Computed values

[r2SCAN+rVV10] RuCpEt(CO)2 adsorbed on amorphous SiO2 with 2.1 OSiMe3 and 2.1 OH per nm², coverage 0.69 per nm², intact (remark: one small patch, and a learned potential made the glass; the surface is metastable, as it has a lower form): surface distortion energy = 0.07 eV, adsorbate contribution to the deformation energy = 0.00 eV, adsorbate-surface interaction energy E_int at the adsorbed geometry = -0.87 eV, ΔEc,nl on adsorption (nonlocal dispersion term) = -0.52 eV